Computed values

* monoclinic hafnium dioxide (P2$_{1}$/c, no. 14), W$_\text{Hf}$, total magnetic moment 1 μB for q = +1 and 2 μB for q = 0: DD-r2SCAN ΔQ (+1/0) 1.76 amu^½ Å, largest atom displacement on changing charge state, +1/0 0.11 Å